Computed values

Formula  Symmetry  System  Method  Result
Ti2AlN  P63/mmc  Fe on Ti's site  optB86b-vdW on r2SCAN geometries  Fe site moment, m(Fe) 2.05 μB
tantalum metal  Im3̄m  vacancy-assisted Fe migration, on the Ta sublattice, in a pair with one Ta vacancy  PBEsol on r2SCAN geometries  m_Fe at the TS 1.72 μB
tantalum monocarbide  Fm3̄m  vacancy-assisted Fe migration, on the Ta sublattice, in a pair with one Ta vacancy  RPBE on r2SCAN geometries  μ(Fe) in the lowest-energy state 2.68 μB
zirconium boride  P6/mmm  one excess Fe atom, having replaced one B by kick-out, that B pushed off its site  r²SCAN  Fe site moment, m(Fe) 1.56 μB; defect relaxation volume 22.3 Å3; nearest Fe–B separation 1.91 Å